Q: What does r²SCAN give for a Ca-for-K substitution (Ca_K) in K2Na2ThO4 (space group #12) (1 of 6 replaced)?
A: The substitution energy is -1.20 eV.

Q: What does vdW-DF2 give for a Bi-for-Te substitution (Bi_Te) in HgZn3Se3Te (space group #156) (1 of 4 replaced) (remark: doubtful: it includes the strain energy of another functional's geometry)?
A: The substitution energy is 0.66 eV.